First-principles data

| compound | case | functional | remark | core-level Hf 4f7/2 binding energy (from the vacuum level of the adsorbate-free surface, calibrated to one measured line) [eV] |
|---|---|---|---|---|
| clean monoclinic HfO2(-111) slab | surface Hf atom (bonded to 5 O, and to I of the adsorbate; 0.8 Å below the adsorbate-free surface's top heavy atom) beside reacted TiI4 (split into I3Ti (on Hf and O) and I (on Hf)), surface coverage 0.76 nm⁻² | PBEsol ΔSCF on r2SCAN+rVV10 geometries | its lab check passed, but had no case like this; its calibration, in a metal, may not carry over; other products may be lower; less sure for a transition metal in a compound | 21.08 |